Within DFT-HSE06, an interstitial Ti atom (Ti_i) in ordered Hf0.5Zr0.5O2 [Cmmm] (remark: a lower state may be missing; this method missed its lab check on levels) is found to have an emission linewidth at 300 K for hole capture by the +3 charge state of 0.71 eV.
A Ga atom (bonded to 4 O; 3.74 Å from the defect) at interstitial H (charge -1; as H on metal; nearest metals Zn at 1.6 Å, Ga at 1.8 Å, In at 3.1 Å, Ga at 3.2 Å and Ga at 3.2 Å) in amorphous In-Ga-Zn oxide (In:Ga:Zn = 1:2:1) was studied in HSE06 on r2SCAN geometries (remark: such values missed their lab check; a learned potential made the glass; usually not the lowest form at this charge), where its NQCC C_Q for Ga-71 equals -18.7 MHz.
Within HSE06 on r2SCAN geometries, Si3Ge in the P-4m2 structure with 2.08% substitution of Si by C (7.5×10²⁰ cm⁻³) (ordered alloy, periodic array of neutral dopants, site beside 4 Si, at the undoped r2SCAN lattice, site symmetry -42m, no spin-orbit coupling) (remark: not checked against measurements; another form is close in energy, and other methods may prefer it) is found to have a change in VBM energy due to doping, with the host atom cores as reference of -0.004 eV, a VBM spectral weight of 96 %, an atom-projected weight of C at the valence band edge E_V of 1.5 %, an E_C(doped) − E_C(undoped) with the host cores aligned of -0.021 eV, a conduction-band-edge spectral weight after doping of 98 % and a carbon character of the conduction band edge of 0.0 %.
Within rev-vdW-DF2//r2SCAN+rVV10, the reaction MoCl5 → MoCl4* + Cl* at a full inhibitor layer of acetic acid (bound by AcOH + OH* → C2H3O2* + H2O; 3.9 per nm²) on a-Ta2O5 slab with 4.7 surface OH per nm² (surface cell area 1.27 nm²) (remark: not checked against measurements; a lower path may exist; one patch of a glass that a learned potential made; the reference layer relaxed to a lower form; the slab has a lower form; the top may be a constrained point on the way into the layer) is found to have a transition-state energy relative to the separated reactants of -0.13 eV.
Within r2SCAN on r2SCAN+rVV10 geometries, the reaction Si-H + H2O → Si-OH + H2 of one molecule with one Si-H bond in amorphous SiC:H dielectric whose H atomic fraction is 42% (represented by Si40C44H60) (cleavage of one 1.49 Å bond chosen for a low-lying transition state, the Si under attack having one H neighbor at 1.49 Å and three C at 1.85, 1.93 and 1.97 Å, the leaving H bonded to 1 Si) (remark: the same calculation in r2SCAN+rVV10 missed its lab check on reaction energies; the glass is a bond-switching model) is found to have an overall reaction energy from the separated molecule and glass to the reacted glass and gaseous by-product (negative if exothermic) of -0.88 eV.
Within r2SCAN+rVV10//rev-vdW-DF2, CH3CHNCH3 adsorbed on the Al/Rh termination of RhAl(110) (remark: the same calculation in rev-vdW-DF2 missed its lab check) is found to have an energy of adsorption (negative = exothermic) of -1.29 eV and an energy of formation from CH4(g), NH3(g) and H2(g) of 2.62 eV.
Within r2SCAN+rVV10 + transition-state theory with a kT/h prefactor, a Si dangling bond (backed by three Si, a centre of the Pb family) near the interface of (001) silicon with a Si2N2O overlayer (0.8 Å into the Si from interface 1, total charge 0, reaction: Si-H + H2O → Si-OH + H2) (remark: one path at one site in one model; the bonds that change differ from those named; not checked against measurements) is found to have a lg(k_f/s⁻¹), ZPE-corrected, at 125 °C of -12.3, a lg(k_f/s⁻¹), ZPE-corrected, at 400 °C of -1.8, a log10(k_rev/s⁻¹) with zero-point energy correction at 125 °C of -17.1 and a log10(k_rev/s⁻¹) with zero-point energy correction at 400 °C of -4.6.
Within HSE06-D3(BJ)//r2SCAN+rVV10, the reaction SiH4(g) → SiH3* + H* (dissociative adsorption) at the two atoms of one dimer (bare Ge and bare Ge) on 2×1-reconstructed Si(001), otherwise H-terminated (2.36 nm² supercell) (remark: not checked against measurements) is found to have a precursor-state adsorption energy before reaction (negative = bound) of -0.40 eV and a reaction energy ΔE, separated reactants → product of -1.92 eV.
The reaction Ga(CH3)* + F* + Al(CH3)3(g) → Ga(CH3)2* + AlF(CH3)2(g) at a top Ga atom (originally bonded to 5 F) on amorphous GaF3 (1.39 nm² supercell) was studied in ωB97M-V//r2SCAN+rVV10 (remark: not checked against measurements; a state may be metastable; one site of one small amorphous model), where its reaction energy of ligand uptake equals -0.18 eV.
dissociative electron capture by gaseous MoOBr2 to give MoBr2⁻ and atomic oxygen was studied in B2GP-PLYP-D3(BJ)//ωB97X-D3(BJ) (remark: not checked against measurements), where its thermochemical threshold E_th(0 K) equals 4.33 eV.
An In atom (bonded to 5 O; to 6 O without the defect; 2.52 Å from the defect) at interstitial H (charge -1; as H on metal; nearest metals In at 1.8 Å, In at 2.5 Å, In at 2.9 Å, In at 3.2 Å and Zn at 3.3 Å) in amorphous In-Ga-Zn oxide (In:Ga:Zn = 2:1:3) was studied in HSE06 on r2SCAN geometries (remark: such values missed their lab check, which had only other elements; a learned potential made the glass; usually not the lowest form at this charge), where its QCC C_Q for In-115 equals -259 MHz.
Within rev-vdW-DF2//PBE0-D3(BJ), the gas-phase reaction Rh(hfac)(CO)2 → Rh(hfac)(CO) + CO (hfac: hexafluoroacetylacetonate) (remark: not checked against measurements) is found to have a reaction enthalpy at 298 K of 231.6 kJ/mol.